First-principles data

TASK gives a neutral Mo vacancy (site 1 of 2) in a sheet of MoReS4 (36-atom cell) (remark: doubtful: a missing or small moment may come from starting with too little spin, or none) an electron work function of 4.95 eV.

SCAN+rVV10 predicts that the (1 0 1) surface of CsRh2As2 [I4/mmm] (thickness t = 7.7 Å) has an electron work function of 3.93 eV.

r2SCAN predicts that the (1 1 0) surface of Nb5Ru3 [P4/mmm] (thickness t = 9.0 Å) has an electron work function of 4.20 eV.

r²SCAN+SOC gives the (001) surface of Pd3CuZn [Cmcm] (8.1 Å film) an electron work function of 4.85 eV.

optPBE-vdW gives the (10-11) surface of IrNi2Sb6 [P-31m] (11.3 Å film) an electron work function of 4.74 eV.

r2SCAN predicts that the (110) surface of RhZn [Pm-3m] (14.7 Å film) has an electron work function of 4.85 eV.

EV93 gives the (10-10) surface of ScNi2Sb [P6_3/mmc] (thickness t = 3.6 Å) an electron work function of 2.93 eV.

HISS predicts that a slab model of the (110) surface of HfZrAg2 (about 7 Å thick, with niobium in place of the outermost zirconium) has an electron work function of 4.14 eV.

MS0 gives a slab model of the (110) surface of LaY4Au5 (~10 Å thick) an electron work function of 3.19 eV.

PBEsol gives the (1 0 0) surface of CaRhSi [P4/nmm] (thickness t = 14.3 Å) an electron work function of 3.53 eV.

HSE06 gives the (1 1 0) surface of Pt2Au [I4/mmm] (thickness t = 5.9 Å) an electron work function of 5.49 eV.

WC gives the (001) surface of Ni5SnAs2 [Immm] (5.6 Å film) an electron work function of 4.91 eV.

HSE06+D3(BJ) predicts that a two-dimensional structure of Ta2BSe2 [R-3m] (number of layers: 3) (remark: doubtful) has an electron work function of 5.32 eV.

HSE06 gives a slab model of the (001) surface of MgScNi (around 8 Å in thickness, indices relative to the ordered structure's axes, outermost Mg exchanged for In) an electron work function of 3.73 eV.

r2SCAN predicts that the (1 1 0) surface of Y5ScCu4 [P4/mmm] (thickness t = 7.3 Å) has an electron work function of 3.09 eV.

HSE06 gives a slab model of the (11-20) surface of LaAg2Zn (roughly 11 angstroms thick, using the ordered phase's crystallographic axes) an electron work function of 3.55 eV.

HSE06 gives a slab model of the (010) surface of WPt2 (about 8 Å thick, with palladium in place of the outermost platinum) an electron work function of 4.76 eV.

HSE06 gives the (1 1 0) surface of Sc2TiZn3 [P4/mmm] (thickness t = 4.6 Å) an electron work function of 3.95 eV.

BEEF-vdW predicts that the (001) surface of Sc3MnC3 [Cmcm] (11.7 Å film) has an electron work function of 3.82 eV.

r²SCAN+D3(BJ)-ATM gives the (1 1 1) surface of Nb2Ru6B [Fm-3m] (thickness t = 9.1 Å) an electron work function of 4.96 eV.

r2SCAN predicts that a slab model of the (10-10) surface of Zr6CO2 (around 15 Å in thickness, indices relative to the ordered structure's axes, outermost O exchanged for S) has an electron work function of 3.48 eV.

PBEsol predicts that the (100) surface of Y3Fe2B2N3 [I4/mmm] (5.1 Å film) has an electron work function of 3.34 eV.

r2SCAN gives the (10-10) surface of Sc6FeSe2 [P-62m] (thickness t = 6.3 Å) an electron work function of 3.13 eV.

PBEsol predicts that the (0 0 1) surface of TiNiCu2 [P4/nmm] (thickness t = 10.4 Å) has an electron work function of 4.82 eV.

r2SCAN predicts that the (1 0 1) surface of La4PdNi [P4/mcc] (thickness t = 4.7 Å) has an electron work function of 2.70 eV.

r2SCAN gives the (1 1 0) surface of Ag3Al7 [C2/m] (thickness t = 5.8 Å) an electron work function of 4.12 eV.

r²SCAN+SOC predicts that the (1 0 0) surface of ZrInTe [I4/mmm] (thickness t = 8.0 Å) has an electron work function of 4.40 eV.

HSE06+D3(BJ) gives a two-dimensional structure of SbSe2 [R-3m] (number of layers: 4) (remark: doubtful: the result may have an error that comes from the set-up or the analysis) an electron work function of 5.49 eV.

PBEsol predicts that the (1 1 0) surface of La2PdIn2 [C2/m] (thickness t = 11.2 Å) has an electron work function of 3.00 eV.

TM gives the (1 0 0) surface of WPtAu [P4/nmm] (thickness t = 4.2 Å) an electron work function of 4.75 eV.

HSE06 predicts that the (11-20) surface of NiCu2Al [R3m] (thickness t = 3.9 Å) has an electron work function of 4.35 eV.

r²SCAN+D3(BJ)+SOC predicts that the (1 1 0) surface of Zr2Ta2Rh [I4/mmm] (thickness t = 4.7 Å) has an electron work function of 4.15 eV.